Computed values

F-decorated N dangling bond at an Si–N–Si site close to the Si<sub>3</sub>N<sub>4</sub>-on-Si(001) interface, 0.6 Å from interface 2 on the amorphous Si<sub>3</sub>N<sub>4</sub> side by r2SCAN (remark: one site in one model; the site was built around H, so may be tight; a lower structure may be missing; not checked against measurements) => binding energy (positive if bound) relative to interstitial F 4.5 Å into the amorphous Si3N4 (Fermi level at the VBM of Si) -2.46 eV, binding energy (positive if bound) relative to interstitial F 4.5 Å into the amorphous Si3N4 (Fermi level at mid-gap of Si) -3.21 eV, binding energy (positive if bound) relative to interstitial F 4.5 Å into the amorphous Si3N4 (Fermi level at the CBM of Si) -3.97 eV